DFT results

Formula; Theory; Remark; Em(Pd_Cu–V_Cu) along [1-10] [eV]; Em(Pd_Cu–V_Cu) along [11-2] [eV]
Pd diffusion along the symmetrical [1-10] tilt boundary (Σ = 3, (111) boundary plane) in face-centred cubic Cu; DFT (PBEsol); the same calculation in r2SCAN missed its lab check; 0.91; 0.91